formula & theory & result \\
\hline
Ge hop along O–Sn–O (Sn for Si⁴⁺, Si(110)/SiO2 interface, model D, ε = +2.0%, around site 16, θ(Si–O–Si) = 129°, 152°) & HSE06 & formation energy referenced to the atom in crystalline Si 1.29 eV; total-energy change for the migration step 0.235 eV \\
As hopping along Si²⁺-O-Sn(for Si³⁺) at a Si(110)/SiO2 interface, model A (across 30: Si-O-Si 151°) at +0.7% strain & PET-MAD (a learned potential) & formation energy referenced to the atom in crystalline Si 4.56 eV; total-energy change for the migration step -1.67 eV \\
Ge hopping along O-Si⁴⁺-O at a Si(110)/SiO2 interface, model A (around 22: Si-O-Si 142° and 128°) at -0.1% strain & PET-MAD (a learned potential) & formation energy referenced to the atom in crystalline Si 3.62 eV; diffusion barrier 2.30 eV \\
arsenic atom migrating along the Se–Si⁴⁺–O linkage, with selenium substituted for one oxygen atom, at the interface between Si(111) and SiO2 (around site 24 of model D, Si–O–Si bond angles of 145° and 134°) & PET-MAD (a learned potential) & formation energy referenced to the atom in crystalline Si 3.60 eV; total-energy change for the migration step 1.37 eV \\
N hopping along C(for Si⁰)-Ge(for Si³⁺)-S(for O) at a rough Si(001)/SiO2 interface (entry 19: Si-Si 2.35 Å, Si-O-Si 140°) & PET-MAD (a learned potential) & formation energy referenced to the atom in crystalline Si -0.377 eV; diffusion barrier 1.58 eV \\
As migration along the Si⁰–Si²⁺–O path at the Si(111)/SiO2 interface under -7.0% strain (model A, entry 14, Si–Si distance 2.33 Å, Si–O–Si angle 133°) & PET-MAD (a learned potential) & formation energy referenced to the atom in crystalline Si 3.65 eV; total-energy change for the migration step 0.932 eV \\
oxygen diffusion step along Si³⁺-GeH2-Si⁴⁺, with GeH2 in place of the bridging oxygen, at the model A interface between (111) silicon and SiO2 strained by +2.0% (crossing 22, Si-O-Si bond angle of 141°) & r2SCAN (VASP, on a learned potential's structure, mesh: 2) & formation energy referenced to the atom in crystalline Si -0.382 eV; total-energy change for the migration step -0.193 eV \\
Li hopping along O-Si⁴⁺-O at a Si(001)/SiO2 interface, model A (around 4: Si-O-Si 126° and 162°) & PET-MAD (a learned potential) & formation energy referenced to the atom in crystalline Si -1.74 eV; diffusion barrier 0.834 eV \\
C jump along Si⁰–Si³⁺–O at Si(110)/SiO2 (model H, entry 38, d_Si–Si = 2.33 Å, θ_Si–O–Si = 137°) & r2SCAN (CP2K, on a learned potential's structure) & formation energy referenced to the atom in crystalline Si 0.253 eV; total-energy change for the migration step 4.45 eV \\
P hopping along Si⁰-Ge(for Si³⁺)-O at a Si(110)/SiO2 interface, model C (entry 40: Si-Si 2.34 Å, Si-O-Si 140°) & HSE06 & formation energy referenced to the atom in crystalline Si 2.71 eV; total-energy change for the migration step 0.0502 eV \\
P migration along O-Si⁴⁺-O at the Si(110)/SiO2 interface under -6.0% strain (model C, around site 4, Si-O-Si angles 129° and 130°) & PET-MAD (a learned potential, repeats: 2x2x1) & formation energy referenced to the atom in crystalline Si 5.05 eV; total-energy change for the migration step -0.612 eV \\
Si jump around site 1 (Si-O-Si bond angles of 117° and 117°) along O-Si⁴⁺-O in Si(111)/SiO2 interface model A & PET-MAD (a learned potential) & formation energy referenced to the atom in crystalline Si 3.83 eV; diffusion barrier 0.82 eV \\